Simulation summary

Crystal & Symmetry & Theory & Remark & Energy relative to the composition-weighted average of LaAgW2O8 and YAgW2O8 in their C2/m forms [meV/atom] \\
\hline
W4Ag2YLaO16 & C2 & DFT (PBE) & doubtful: it includes the strain energy of another functional's geometry & 5.072 \\